monoclinic HfO2(-111), bare, reaction H2S → SH* + H* (dissociative adsorption), cell area 1.31 nm² by r²SCAN+rVV10 => new H-O bond length in the product 0.99 Å, new S-Hf bond length in the product 2.56 Å
m-WO3(001) (clean), reaction NH3 → NH2* + H* (dissociative adsorption), 1.08 nm² supercell by r²SCAN+rVV10 => length of the newly formed H-O bond in the product 0.96 Å, length of the newly formed N-W bond in the product 1.99 Å